Simulation summary

trirutile Fe2TeO6, (001) face, 17.9 Å thick film
functional: r2SCAN
remark: not the ground state
WF: 5.47 eV

A15 Mo3Ga, Zn-on-Ga substitution (Zn(Ga)), 25% Zn-doped
functional: TPSS
DOS near E_F (about ±0.4 eV): 0.447 states/eV per atom

MoSSe, neutral S vacancy (V(S)) in a sheet, 36-atom simulation cell
functional: PBEsol
remark: doubtful
conduction band minimum below the vacuum level: 4.83 eV

Al8AsP3Sb4 [I-4m2]
functional: HSE06
calculated band gap E_g: 1.29 eV